First-principles data

Formula & Symmetry & System & Theory & Remark & Result \\
\hline
reaction Me-amd* → CH3CNCH3* + CH3N* on Sc/Si-terminated ScSi(010) (axes c < a < b) & - & Me-amd: N,N'-dimethylacetamidinate & rev-vdW-DF2 & this method missed its lab check; the surface itself rearranges; the barrier may be too low, as DFT didn't follow the whole path & barrier height from the adsorbed reactant to the transition state 1.65 eV \\
Al(iPr-amd)(CH$_3$)$_2$* → Al(CH$_3$)$_2$* + iPr-amd* over Al-terminated NiAl(100) & - & iPr-amd: N,N'-diisopropylacetamidinate & harmonic transition-state theory on optB88-vdW//rev-vdW-DF2 & the same calculation in rev-vdW-DF2 missed its lab check on barriers & log₁₀ of the forward rate constant k$_f$ (s⁻¹) at 200 °C 7.7; log₁₀ of the forward rate constant k$_f$ (s⁻¹) at 300 °C 8.7; log₁₀ of the forward rate constant k$_f$ (s⁻¹) at 400 °C 9.4; log10 of the backward rate constant in site⁻¹ s⁻¹ at 300 °C and unit coverages 2.6; log10 of the reactive sticking probability at 300 °C 0.0 \\
Cl replacing Ni at the coincidence interface joining the Si-terminated (111) face of NiSi$_2$ to the N-terminated (111) face of TiN & - & substituting for Ni 1.2 Å from the interface plane, one solute atom per 0.88 nm², matched at 7:12 surface cells, rotated by 10.9°, TiN strained by -2.8% and -2.8% & r2SCAN & not checked against measurements; an idealized interface, with no sites tried inside the TiN; the solute relaxes over 1 Å off that site & bulk-to-segregation-site energy difference for the solute, substitutional in bulk NiSi$_2$ as reference (negative = exothermic segregation) -3.46 eV \\
4H-SiC & P63mc & Mg on Si's site next to a vacancy of C, 4H polytype, charge -1, Cs symmetry & RPBE at r²SCAN's lattice & - & average Mg–C bond length over 3 bonds to the defect Mg 2.106 Å \\
C-type Sc$_2$O$_3$ & - & V$_\text{Sc}$ center, 6-fold O-coordinated Sc site, mean distance 2.12 Å, total magnetic moment 1 μB for q = 0 and 0 μB for q = -1 & HISS & one charge is never the lowest (negative U); such barriers missed their lab check, and real ones can be far lower & classical electron capture barrier at charge 0 from the configuration coordinate diagram 1.01 eV; activation barrier for capture of an electron at charge 0, Marcus model 0.89 eV; Marcus barrier height for hole trapping at the defect with charge -1 0.10 eV \\
0°-aligned GaS bilayer with one layer shifting laterally from AbbA BccB to AbbA CaaC registry & - & vertical pressure P$_z$ = 2 GPa, site labels in bottom-up order, uppercase anions & LDA & not checked against measurements & C11 component of the monolayer's 2D stiffness tensor 94.0 N/m; C12 component of the monolayer's 2D stiffness tensor 22.5 N/m \\
otherwise H-covered Ge(110) & - & reaction I* + H* → HI(g) (recombinative desorption) at two top atoms that face each other across a trough (Ge-I and Sn-H), 1.36 nm² cell & rev-vdW-DF2//r²SCAN+rVV10 & r2SCAN+rVV10 missed its lab check on barriers; no saddle was found & E$_a$ 1.84 eV \\
β-Si$_3$N$_4$(10-10) terminated with 4.5 NH$_2$ and 4.5 NH per nm², at an adsorbed HF coverage of 3.0 per nm² & - & removal of one surface atom as NH3(g), simulation cell with a 1.32 nm² cross-section parallel to the surface & rev-vdW-DF2//r²SCAN+rVV10 & not checked against measurements; an upper bound & lowest removal energy found among the sites, with any ligands supplied by the surface 0.40 eV \\
aqueous cleavage of the Ge-Ge bond of Ge(OGeH3)2(GeH3)-GeH3 (a cluster model of germanium under its native oxide) by HF & - & associative pathway, 3 additional explicit waters, etchant concentration 1 mol/L & r²SCAN-D4/SMD//B3LYP-D4 & this method missed its lab check; rough, as its top isn't a saddle; ωB97M-V's barriers for Ge and SiGe are far above those from measured etch rates & maximum Gibbs energy rise from the reactants or any minimum to a later transition state at 25 °C 121.4 kJ/mol; log10 of the reaction rate per bond in 1/s from the Eyring equation at 25 °C with 1 M etchant -8.5 \\
Re & #194 & - & r2SCAN & not checked against measurements & bulk Sharvin conductance per unit area in the [11-20] direction at 300 K 1.11 ×10¹⁵ S/m² \\
theta-Al$_2$O$_3$ & - & V$_\text{Al}$ center, 4-fold O-coordinated Al site, mean distance 1.77 Å, total magnetic moment 1 μB for q = -2 and 0 μB for q = -3 & HSE06 + one-dimensional multiphonon theory & an unsure charge correction; from an extrapolated curve; near or past the s-wave limit, so it only shows fast capture; such values missed their lab check badly, and real capture can be far faster & direct non-radiative multiphonon capture cross-section for holes at 300 K, defect initially in charge state -3 2.5e-14 cm²; direct non-radiative multiphonon capture cross-section for holes at 150 K, defect initially in charge state -3 3.7e-14 cm²; direct non-radiative multiphonon capture cross-section for holes at 450 K, defect initially in charge state -3 2.7e-14 cm²; direct multiphonon hole capture coefficient at 300 K for the defect in charge state -3 1.1e-07 cm³/s; E$_a$(σ$_p$) near 300 K, q = -3 before capture 0.00 eV \\
Cu & Fm-3m & solute Mg on the (111) surface, unreconstructed, with the B step (close-packed, with a triangular microfacet), on the vicinal (332) surface with terraces 11.7 Å wide, one Mg per 7.6 Å of step, relative to Mg in place of a top-layer Cu atom in the terrace's middle & RPBE on rescaled PBEsol geometries & not checked against measurements & substitutional site energy at a step-edge Cu position -0.11 eV; site energy E$_{site}$ of an impurity substituting for an outermost-layer Cu atom at the bottom of the step 0.26 eV; site energy as a step-attached adatom (extra Cu atom referenced to the bulk) 0.07 eV; relative energy of the adatom-on-terrace configuration (additional Cu atom taken at the bulk energy per atom) 0.49 eV \\
N$_2$H$_4$* + Br* → NH$_2$NH* + HBr* on Mo(321) predosed to 6.3 Br per nm² & - & 1.11 nm² of surface per periodic cell & rev-vdW-DF2 & this method missed its lab check on clean surfaces' barriers; the layer rearranges into a higher form than its reference, and a lower one may exist & activation energy relative to the separately adsorbed reactants 1.80 eV; activation barrier for the back reaction starting from separately adsorbed products 0.60 eV \\
one F atom replacing one O atom in amorphous In-Ga-Zn oxide (In:Ga:Zn atomic ratio 1:2:1) & - & O site with Zn–O = 1.99 Å, In–O = 2.16, 2.23 Å and Ga–O = 2.18 Å before defect formation & HISS & a learned potential made the glass; not checked against measurements; one site in one model & Fermi level, counted upwards from the conduction band minimum, at which the ion takes two electrons and parts into a neutral O vacancy and a distant ion (charge +1) 0.10 eV \\
fluorinated monoclinic HfO2(001), with 7.6 bridging F per nm² & - & S atom (bonded to 2 H, and to Hf of the surface; donating an H bond to O) of intact adsorbed H2S, coverage 0.95 per nm² & r²SCAN ΔSCF on r²SCAN+rVV10 geometries & not checked against measurements; one of several forms of this termination; the surface is metastable, as it has a lower form & S 2p3/2 chemical shift referenced to the sulfur atom bonded to 2 H in the free H$_2$S molecule -0.34 eV; initial-state contribution to the S 2p3/2 core-level shift relative to S bonded to 2 H in gas-phase H$_2$S 1.42 eV; S 2p3/2 final-state shift (screening part only) vs. S bonded to 2 H in H$_2$S(g) -1.76 eV \\
Nb$_2$N & #162 & solute Mn atoms, chemical potentials bounded by the elemental phases or spontaneous vacancy formation, competing compounds not considered & RPBE on r²SCAN geometries & the same calculation in r2SCAN missed its lab check & equilibrium activation energy Q for diffusion via Nb vacancies in the Nb-rich limit, measured from its lowest-energy site 5.10 eV; activation energy for Nb-vacancy-mediated diffusion at equilibrium under N-rich conditions, referenced to the most stable site 3.88 eV \\
ordered inverse spinel Zn$_2$SnO$_4$ & #91 & Cu$_\text{i}$ center & r²SCAN with HSE06 band edges & a lower state may be missing; less sure for a partly filled d or f shell; an unsure finite-size correction; the carriers may be the host's own; a charge may not be stable; the host's gap may be too narrow & (2+/3+) CTL above the VBM 0.35 eV; (2+/3+) CTL below the CBM 2.92 eV \\
pristine MgO(100) & - & ordered monolayer of the phosphonic acid C10H6F17O3P (R-PO(OH)2 → RPO3H* + H*, R = 1H,1H,2H,2H-perfluorodecyl, H* on a surface anion) & rev-vdW-DF2 & not checked against measurements; a small difference, which magnifies errors; at one density or more, protons moved, so the layer isn't quite the equation's product; at one density or more, the molecules pull a cation off the surface, and may etch it & differential reaction energy per molecule from 3.25 to 3.79 molecules/nm² (negative = favorable) -4.4 eV \\
formation of Rh(CO)$_2$* and Cl* from RhCl(CO)$_2$* on the Al/Rh-terminated RhAl(110) slab at an initial coverage of 15.8 Rh* per nm² & - & 1.01 nm² of surface per periodic cell & rev-vdW-DF2 & this method missed its lab check on clean surfaces' barriers; the clean surface's value is doubtful & change in transition-state energy from the clean surface, with both energies relative to the gas -0.78 eV \\
intergranular diffusion of W along the Σ5 (210)[001] symmetrical tilt boundary in fcc Ir & - & - & PBEsol & the same calculation in r2SCAN missed its lab check & E$_m$ of the substitutional W–Ir vacancy pair along [001] 1.71 eV; E$_m$ of the substitutional W–Ir vacancy pair along [1-20] 2.04 eV; W interstitial(cy) migration barrier along [001] 1.71 eV; W interstitial(cy) migration barrier along [1-20] 2.09 eV \\
diffusion of the pair of substitutional Pd and a vacancy on Al sites along the Σ5 (210)[001] symmetric tilt grain boundary in L12 Al3Sc & - & - & PBEsol & not checked against measurements & migration energy along [001] 1.06 eV; migration energy along [1-20] 1.93 eV; lowest-direction migration energy relative to bulk -0.37 eV; migration barrier in the easiest direction minus the bulk's, plus the segregation energy -2.07 eV \\
CH$_3$C(CH)N* → CH$_3$CN* + CH* step on the Ni/Si-terminated NiSi(010) slab (bulk axes ordered b < a < c) & - & - & harmonic transition-state theory on rev-vdW-DF2 & this method missed its lab check on barriers; the barrier may be too low, as DFT didn't follow the whole path & log₁₀ of the forward rate constant k$_f$ (s⁻¹) at 200 °C 0.0; log₁₀ of the forward rate constant k$_f$ (s⁻¹) at 300 °C 2.3; log₁₀ of the forward rate constant k$_f$ (s⁻¹) at 400 °C 3.9; log10 of the backward rate constant in site⁻¹ s⁻¹ at 300 °C and unit coverages 1.6 \\
bare Pt(111) & - & Cl atom (in Cl4Ta; bonded to Ta; one of 2 alike) of the adsorbed product of the step TaCl5 → TaCl4* + Cl*, coverage 0.94 per nm² & RPBE ΔSCF on r²SCAN+rVV10 geometries & not checked against measurements; the program warned about the relaxation's electronic state; the product may have lower forms & ΔE$_B$(Cl 2p3/2) + Φ(adsorbate-free surface), relative to the average over 5 Cl bonded to Ta in gaseous TaCl$_5$ -2.28 eV \\
bare InP(110) & - & reaction Ga(C2H5)3(g) → Ga(C2H5)2* + C2H5* (dissociative adsorption; Ga(C2H5)2 goes to the P atom and C2H5 to the In atom) at two top atoms that face each other across a trough (bare In and bare P), cell cross-section 1.47 nm² parallel to the surface & r²SCAN+rVV10 & - & transition-state Bader charge of the reacting In atom 0.99 e; transition-state Bader charge of the reacting P atom -0.97 e; transition-state Bader charge of the reacting Ga atom 1.22 e; transition-state Bader charge of the reacting C atom -0.50 e \\
Si–O bond cleavage in Si(GeH$_3$)$_3$-OH (a cluster model of SiGe) by H$_3$PO$_4$ in aqueous solution & - & microsolvated by 3 additional H2O, c(etchant) = 1 mol/L, direct path without an adduct & PBE0-D3(BJ)/SMD//B3LYP-D4 & this method missed its lab check; the change with temperature is unreliable & log10 of the reaction rate per bond in 1/s from the Eyring equation at 80 °C with 1 M etchant 0.8; log10 of the reaction rate per bond in 1/s from the Eyring equation at 160 °C with 1 M etchant 1.1 \\
zinc-blende ZnSe & - & Cd$_\text{Zn}$ center & DD-RSH-CAM & - & minimum Cd–Se interatomic distance in charge state 0 2.57 Å; off-center distance of the Cd dopant, charge state 0 0.04 Å \\
Al2La & Fd-3m & interstitial O next to a vacancy of La & r²SCAN + defect scattering theory & not checked against measurements & dρ_0/dc (c → 0) 45.3 μΩ cm per at.% \\
Si(110), with one H on each top Si atom & - & etch step (*Si)(*SiH)2Si• + C2F6(g) → (*Si)(*SiH)2SiF + CF3(CF2)(g) (the dangling bond taking F from C2F6), 1.25 nm² cell & transition-state theory on rev-vdW-DF2//r²SCAN+rVV10 & r2SCAN+rVV10 missed its lab check on barriers; semilocal DFT tends to lower or remove radicals' barriers & log10 reaction rate (s⁻¹ per free site, from gas, 1 Torr, 25 °C) -9.9; log10 reaction rate (s⁻¹ per free site, from gas, 1 Torr, 250 °C) -4.6; log10 reaction rate (s⁻¹ per free site, from gas, 1 Torr, 600 °C) -1.6; common logarithm of the rate coefficient in s⁻¹ for crossing the barrier from the adsorbed state at 25 °C -1.0; common logarithm of the rate coefficient in s⁻¹ for crossing the barrier from the adsorbed state at 250 °C 5.0 \\
Ni on S's site in free-standing monolayer 1T-SnS2 & - & - & HSE06 & the same atoms are lower as another defect; may be a broken-symmetry spin state; such sites, shapes and spins missed their lab check & total magnetic moment (spin only) in charge state 0 0.0 μ_B \\
the L12 Al3Sc(111) / 6 atomic planes of rock-salt TiN(001) / L12 Al3Sc(111) junction & - & listed from the bottom up, matched at 3:10:3 surface cells, strained by up to 2.3%, close-packed rows parallel, the two leads aligned & r2SCAN & this method missed its lab check; an idealized interface & work of adhesion between the lower Al$_3$Sc and the TiN 1.25 J/m^2 \\
layered hexagonal ZnO, held flat, with Sn substituted on 4.17% of cation sites and 4.17% of cation sites left vacant for charge compensation & - & stress-free, Zn$_{44}$Sn$_2$O$_{48}$ SQS supercell, one configuration & LDA & the same calculation in HSE06 missed its lab check & theoretical E$_g$ (counting any defect levels) 0.86 eV \\
AlN(0001) surface with three F atoms per four surface Al atoms & - & surface F atom (bonded to Al, and to Zr of the adsorbate; 0.1 Å below the adsorbate-free surface's top heavy atom; one of 2 alike) beside intact adsorbed ZrCl4, θ = 1.00 nm⁻² & PBEsol ΔSCF on r²SCAN+rVV10 geometries & its lab check passed, but had no case like this; the slab has an unscreened polarization field; the slab's own field lowers the top's lines by roughly 0.55 eV against the substrate's; a bond of the surface opens & F 1s binding energy (referenced to the vacuum level of the adsorbate-free surface, calibrated to one measured line) 692.28 eV \\